{"compound": "dissociation of an isolated GeHBr3 molecule into GeHBr2 and Br⁻ upon capture of a free electron", "method": "CCSD(T)//ωB97X-D3(BJ)", "remark": "not checked against measurements", "thermochemical threshold energy at 0 K [eV]": 0.03}
{"compound": "Bi cluster with 4 atoms on H-covered Si(111), at one H per top Si atom", "system": "unreacted with the surface", "method": "PBEsol", "remark": "the same calculation in r2SCAN+rVV10 missed its lab check; the flat form isn't level", "energy of the heaped or upright form less the flat-lying form [eV]": -1.80}
{"compound": "monoclinic (P21/c) HfO2 with Si on 3.12% of the cation sites and uncompensated vacancies on 1.56% of the O sites", "system": "stress-free, one quasi-random Hf31SiO63 cell", "method": "HSE06 on r2SCAN+rVV10 geometries", "remark": "not checked against measurements", "calculated band gap (counting any defect levels) [eV]": 3.1}
{"compound": "product complex of the gas-phase reaction Hf(N(CH3)2)4 + SiH3NHSiH3 → Hf(N(SiH3)2)(N(CH3)2)3 + HN(CH3)2", "system": "singlet; second reactant: a molecular model of an imide bridge; surface modeled: silicon nitride", "method": "PW6B95-D3(BJ)//ωB97X-D3(BJ)", "remark": "not checked against measurements", "enthalpy at 298 K relative to the separated reactants [kJ/mol]": -107.0}
{"compound": "pristine Mo(110)", "system": "inhibitor layer of butylamine (bound by BuNH2 → C4H10N* + ½ H2), 1.54 nm² cell", "method": "optB88-vdW//r2SCAN+rVV10", "remark": "r2SCAN+rVV10 missed its lab check on layers' densities and losses", "reaction energy per added molecule (from 0 to 0.7 per nm²) [eV]": -1.71, "reaction energy per added molecule (from 0.7 to 1.3 per nm²) [eV]": -1.66, "reaction energy per added molecule (from 1.3 to 2 per nm²) [eV]": -1.66, "reaction energy per added molecule (from 2 to 2.6 per nm²) [eV]": -1.69, "reaction energy per added molecule (from 2.6 to 3.3 per nm²) [eV]": -1.65, "reaction energy per added molecule (from 3.3 to 3.9 per nm²) [eV]": -1.95}
{"compound": "GaH2(NH3) + H channel of gas-phase GaH3(NH3) dissociation", "method": "PBE0-D3(BJ)//ωB97X-D3(BJ)", "remark": "not checked against measurements", "bond dissociation energy at 0 K [eV]": 3.41}
{"compound": "cubic BN", "space_group": "F-43m", "system": "Mo_{i}", "method": "r2SCAN", "remark": "the spin is unsure; a lower state may be missing", "local moment on the Mo atom (charge +1, in its PAW sphere) [μB]": 0.57}
{"compound": "loss of neutral NH3 on electron ionization of gas-phase In(NH3) to leave In⁺ and 2 free electrons", "method": "CCSD(T)//ωB97X-D3(BJ)", "remark": "not checked against measurements", "thermochemical threshold energy at 0 K [eV]": 5.98}
{"compound": "amorphous Al2O3 on amorphous SiO2", "system": "Al atom (bonded to 4 O at 1.73 to 1.80 Å; 2.4 Å from the defect's centre; 0.9 Å into the amorphous Al2O3 from the interface) at interstitial H (charge +1; 0.4 Å into the amorphous Al2O3 from the interface) in a stack", "method": "HSE06 ΔSCF", "remark": "atoms' shifts narrowly missed their lab check; one small model of the interface; the frozen core made Al's shifts 12% off in test molecules", "core-level Al 2p binding-energy shift (relative to the mean line inside the amorphous Al2O3 without the defect) [eV]": 1.10}
{"compound": "aqueous [Ni(C2F3O2)(H2O)5]⁺", "system": "octahedral, triplet, ligand bound by 1 carboxyl O; ligand, in any protonation state: trifluoroacetate", "method": "ωB97M-V/SMD//B3LYP-D4 with no outer waters", "Wiberg bond order from Ni to the ligand's carboxyl O": 0.18, "lowest Wiberg bond order from Ni to water": 0.16, "highest Wiberg bond order from Ni to water": 0.18}
{"compound": "zinc-blende GaSb", "space_group": "F-43m", "system": "La_{Ga}", "method": "r2SCAN+rVV10", "Bader charge of the La atom (defect charge +2) [e]": 1.56, "Bader charge of the La atom (defect charge 0) [e]": 1.47}
{"compound": "3-layer WS2 slab in the AbA-CaC-AcA stacking configuration", "system": "sites lettered from the bottom, anions in capitals", "method": "optB86b-vdW", "remark": "not checked against measurements", "valence band maximum relative to the vacuum above [eV]": -5.394, "conduction band minimum relative to the vacuum above [eV]": -4.162}
{"compound": "polar orthorhombic (Pca21) ZrO2 with Ba on 3.12% of the cation sites and compensating vacancies on 1.56% of the O sites", "system": "clamped to the polar phase's (111) plane at +1% biaxial strain, in its own lowest orientation, one quasi-random Zr31BaO63 cell", "method": "HSE06 on r2SCAN+rVV10 geometries", "remark": "not checked against measurements", "highest filled level relative to the polar Pca21 film's (aligned at the anions) [eV]": 0.00, "lowest empty level relative to the polar Pca21 film's (aligned at the anions) [eV]": 0.00}
{"compound": "Ge(111) surface covered with adsorbed hydrogen", "system": "reaction SiH3(g) + H* → SiH4(g) (abstraction by a radical) at a surface Ge atom, 1.25 nm² cell", "method": "HSE06-D3(BJ)//r2SCAN+rVV10", "remark": "not checked against measurements; other bonds change too", "adsorption energy before reaction (negative if bound) [eV]": -0.35}
{"compound": "gaseous MnC5O5, the monomer of Mn2(CO)10", "system": "from the crystal with space group C2/c, 2 formula units per primitive cell", "method": "rev-vdW-DF2", "dipole moment [D]": 0.77, "lowest harmonic wavenumber [cm-1]": 36}
{"compound": "N-doped amorphous Ga-Zn-O (one N_O, Ga:Zn = 5:1)", "system": "charge 0, with N bonded to Ga at 1.87 Å, Ga at 1.89 Å, Ga at 1.97 Å", "method": "r2SCAN", "remark": "a learned potential made the glass", "Bader charge of that N [e]": -1.17}